Q: What does BEEF-vdW give for Hg6S4SeTe (space group Cm) (remark: doubtful: it includes the strain energy of another functional's geometry)?
A: The formation energy is -0.02 eV/atom.

Q: What does GGA-PBEsol give for La2Ni4PdSi3 (space group P-4m2)?
A: The formation energy is -0.72 eV/atom.

Task: estimate the r2SCAN+rVV10 result for Sr3Mg2Ag2As4 (space group P-3m1).
Answer: formation energy -1.03 eV/atom

Task: estimate the r²SCAN result for Bi4SiS4 (space group Cc).
Answer: formation energy -0.25 eV/atom

Q: What does r2SCAN+D3(BJ) give for ZrTaS2Te2 (space group P3m1)?
A: The formation energy is -1.08 eV/atom.

Task: estimate the BEEF-vdW result for Sc4AsTeSeS (space group Imma) (Imma order with 100% unlike pairs).
Answer: formation energy -1.49 eV/atom

Task: estimate the HSE result for K3ClBr2 (space group P-3m1).
Answer: formation energy -1.98 eV/atom

Task: estimate the LDA result for InTe2 (space group Pa-3) (remark: doubtful: it includes the strain energy of another functional's geometry).
Answer: formation energy -0.04 eV/atom

Task: estimate the HSE result for H8Ni3P2O12 (space group P21/c).
Answer: formation energy -1.58 eV/atom

Q: What does SevenNet-0 (machine-learned potential) give for GdY3Lu4O12 (space group Pm)?
A: The formation energy is -3.58 eV/atom.

Q: What does r2SCAN+D3(BJ) give for CsNaTlPO4 (space group I-4) (remark: doubtful: it includes the strain energy of another functional's geometry)?
A: The formation energy is -2.05 eV/atom.

Q: What does rev-vdW-DF2 give for Mo4AuGeC2 (space group P-6m2)?
A: The formation energy is -0.03 eV/atom.

Task: estimate the SCAN result for Sc2SiSe (space group R-3m) (remark: doubtful: it includes the strain energy of another functional's geometry).
Answer: formation energy -1.32 eV/atom

Task: estimate the HSE result for CuSbS (space group Pmn21) (remark: doubtful: it includes the strain energy of another functional's geometry).
Answer: formation energy -0.09 eV/atom

Task: estimate the LDA result for NaRhSe2 (space group R-3m).
Answer: formation energy -0.70 eV/atom

Task: estimate the MACE-MPA-0 (machine-learned potential) result for Sc2CoIn (space group P4/mmm).
Answer: formation energy -0.41 eV/atom

Task: estimate the AM05 result for Al4NP2Sb (space group P1) (remark: doubtful: it includes the strain energy of another functional's geometry).
Answer: formation energy -0.35 eV/atom

Task: estimate the HSE result for CuPdNi2Al2 (space group Amm2) (remark: doubtful: it includes the strain energy of another functional's geometry).
Answer: formation energy -0.48 eV/atom

Task: estimate the r²SCAN result for Cu2ZnGaTe4 (space group Aem2).
Answer: formation energy -0.32 eV/atom

Task: estimate the r2SCAN+rVV10 result for WVTe4 (space group Cm).
Answer: formation energy -0.23 eV/atom

Q: What does r²SCAN give for PtIrGeSi (space group Pm)?
A: The formation energy is -0.62 eV/atom.

Task: estimate the SevenNet-l3i5+D3(BJ) (machine-learned potential) result for AlGaSe2 (space group Cm).
Answer: formation energy -0.62 eV/atom

Task: estimate the rev-vdW-DF2 result for Hf3SeTe5 (space group P3m1).
Answer: formation energy -0.90 eV/atom

Task: estimate the mBEEF result for Ca4Sn3O10 (space group I4/mmm).
Answer: formation energy -2.45 eV/atom

Task: estimate the rev-vdW-DF2 result for Cs3RbF4 (space group Im-3m).
Answer: formation energy -2.68 eV/atom

Task: estimate the PET-MAD-S 1.6 (machine-learned potential) result for Y2HfIr3 (space group P4/mmm).
Answer: formation energy -0.96 eV/atom

Task: estimate the r²SCAN result for ZnInPTe (space group R3m).
Answer: formation energy -0.47 eV/atom

Q: What does PET-OMat-S (machine-learned potential) give for WPt4SSe9 (space group P3m1) (remark: doubtful: it includes the strain energy of another functional's geometry)?
A: The formation energy is -0.34 eV/atom.

Task: estimate the PET-OMAD-S (machine-learned potential) result for SbGaSe2Te (space group Cm) (remark: doubtful: it includes the strain energy of another functional's geometry).
Answer: formation energy -0.24 eV/atom

Q: What does LDA give for NiNbO3 (space group R-3c) (remark: doubtful: it includes the strain energy of another functional's geometry)?
A: The formation energy is -2.10 eV/atom.

Task: estimate the PET-OMat-S (machine-learned potential) result for B2 TaRu.
Answer: formation energy -0.28 eV/atom

Task: estimate the r²SCAN result for Al5As3Se3 (space group Pmm2).
Answer: formation energy -0.80 eV/atom